Computed values

r²SCAN gives an interstitial O2 molecule in amorphous Ga-Zn oxide (Ga:Zn = 5:1) (charge -2, as a peroxide ion, with O bonded to Ga at 1.90 Å, and O bonded to Ga at 1.89 Å, Ga at 2.25 Å) (remark: a learned potential made the glass) a O-O bond length of 1.468 Å, a highest harmonic wavenumber of the defect's atoms, with the host held of 916 cm-1 and a mean Bader charge of that O of -0.71 e.
r²SCAN predicts that interstitial O in amorphous In-Ga-Zn-O with an In:Ga:Zn atomic ratio of 3:1:2 (charge 0, as a peroxide ion, with O bonded to Zn at 1.93 Å, In at 2.44 Å, and O bonded to In at 2.27 Å, In at 2.31 Å, In at 2.32 Å) (remark: a learned potential made the glass) has a O-O bond length of 1.477 Å, a highest harmonic wavenumber of the defect's atoms, with the host held of 876 cm-1 and a mean Bader charge of that O of -0.71 e.